First-principles data

r²SCAN gives La2Ni2GaAl (space group Pm) a mean net atomic charge of La from Bader analysis of 1.23 e, a mean net atomic charge of Ni from Bader analysis of -1.24 e, a mean net atomic charge of Ga from Bader analysis of -0.55 e and a mean net atomic charge of Al from Bader analysis of 0.56 e.
r²SCAN gives FeRhZr<sub>2</sub> (space group #123) a real part ε<sub>1</sub> of the complex permittivity for 633 nm light of -5.4 and an imaginary permittivity ε″ at 633 nm of 24.
r²SCAN predicts that As<sub>2</sub>HfRh<sub>7</sub> (space group #139) has an interband ε<sub>2</sub> at 0.5 eV of 57, an interband ε<sub>2</sub> at 0.75 eV of 52, an interband ε<sub>2</sub> at 1 eV of 41, an interband ε<sub>2</sub> at 1.25 eV of 33, an interband ε<sub>2</sub> at 1.5 eV of 31 and an interband ε<sub>2</sub> at 2 eV of 26.
r²SCAN gives Mg4Ni5Sb4 (space group R3m) an optical reflectivity R at 450 nm of 42 %, an optical reflectivity R at 550 nm of 29 %, an optical reflectivity R at 633 nm of 29 % and an optical reflectivity R at 650 nm of 29 %.
r²SCAN predicts that AlCa<sub>12</sub>Sr<sub>3</sub> (space group #123) has a Sr-4d N(E<sub>F</sub>) per eV per Sr atom of 1.08, a Ca-3d N(E<sub>F</sub>) per eV per Ca atom of 0.58 and an Al-3p N(E<sub>F</sub>) per eV per Al atom of 0.59.
r²SCAN gives AgInPdY (space group #216) a mean net atomic charge of Y from Bader analysis of 1.71 e, a mean net atomic charge of Pd from Bader analysis of -1.08 e, a mean net atomic charge of Ag from Bader analysis of -0.68 e and a mean net atomic charge of In from Bader analysis of 0.06 e.
r²SCAN predicts that Rh<sub>3</sub>Sn<sub>2</sub>Y (space group #191) has a Sn 5p electron count per atom (filled states) of 2.7 and an occupied Sn 5p band center relative to the Fermi level of -3.73 eV.
HSE predicts that K2RuONBr5 (space group Pnma) has a calculated lowest direct bandgap of 3.11 eV and a calculated band gap in the presence of spin-orbit coupling of 3.09 eV.
r²SCAN+rVV10 predicts that GaLa<sub>3</sub>Sb (space group #11) has a La 5d electron count per atom (filled states) of 2.1, an occupied La 5d band center relative to the Fermi level of -1.45 eV, a La 4f electron count per atom (filled states) of 0.1, an occupied La 4f band center relative to the Fermi level of -1.20 eV, a Ga 4s electron count per atom (filled states) of 1.1 and an occupied Ga 4s band center relative to the Fermi level of -5.80 eV.
r²SCAN+rVV10 gives ordered CoSe<sub>1.5</sub>S<sub>0.5</sub> (space group #12) a mean ε2 over 800–2500 nm (interband only, no Drude term) of 25.
r²SCAN gives Sc3PtC4 (space group Immm) a ħω_p (intraband, unscreened) of 2.83 eV, a minimum unscreened plasma energy over polarizations of 1.53 eV, a lowest volume plasmon energy E<sub>p</sub> of 12.62 eV, a solar absorptance of an opaque sample of 55 %, a visible light transmittance of a 10 nm film of 29 % and a spectral width of the hyperbolic regime of 0.16 eV.
r²SCAN gives La<sub>2</sub>PtSi<sub>2</sub> (space group #12) (remark: metallic, and in good metals electrons carry most of the heat) a K/μ of 1.93, a longitudinal sound velocity v<sub>L</sub> of 4.24 km/s, a shear-wave speed c<sub>s</sub> of 2.35 km/s, an average sound velocity of 2.61 km/s, a θ<sub>D</sub> of 271 K and a theoretical minimum κ<sub>L</sub> of 0.60 W/(m K).
r²SCAN gives Hf<sub>3</sub>NiSb<sub>2</sub>Ti<sub>3</sub> (space group #189) a mean Bader basin volume V<sub>Bader</sub> of Hf of 17.2 Å³, a mean Bader basin volume V<sub>Bader</sub> of Ti of 13.7 Å³, a mean Bader basin volume V<sub>Bader</sub> of Ni of 20.9 Å³ and a mean Bader basin volume V<sub>Bader</sub> of Sb of 29.7 Å³.
r²SCAN gives Al<sub>4</sub>CaMn (space group #51) a formation energy from the elements of -0.24 eV atom⁻¹.
r²SCAN+rVV10 shifted to the HSE06 gap gives GeSr<sub>3</sub>Te<sub>4</sub> (space group #31) a calculated onset energy in excess of the band gap E<sub>g</sub> of 0.13 eV, a direct-transition absorption onset at α = 10 × 10⁴ cm⁻¹ of 2.79 eV, a direct contribution to the absorption coefficient at 589 nm of 0.00 per μm and an ideal solar cell efficiency for a 0.5 μm thick absorber with direct absorption only of 14.6 %.
r²SCAN predicts that Zr2Co6C (space group Fm-3m) has a mean net atomic charge of Zr from Bader analysis of 1.58 e, a mean net atomic charge of Co from Bader analysis of -0.34 e and a mean net atomic charge of C from Bader analysis of -1.12 e.